{"formula": "InGa3Al2P2As4", "sg": "#1", "xc": "PBE", "remark": "doubtful: it includes the strain energy of another functional's geometry", "relative energy vs. the P1 ordering with 50% heteroatomic pairs [meV atom⁻¹]": 1.437}
{"formula": "Cu2ZnSnS3Se", "sg": "#5", "xc": "PBE+D3(BJ)", "remark": "doubtful: it includes the strain energy of another functional's geometry", "relative energy vs. the P1 ordering with 50% heteroatomic pairs [meV atom⁻¹]": 0.806}
{"formula": "Hf3ZrO8", "sg": "P-1", "case": "P-1 order with 41% unlike pairs", "xc": "r2SCAN", "remark": "doubtful: it includes the strain energy of another functional's geometry", "relative energy vs. the P1 ordering with 50% heteroatomic pairs [meV atom⁻¹]": 0.288}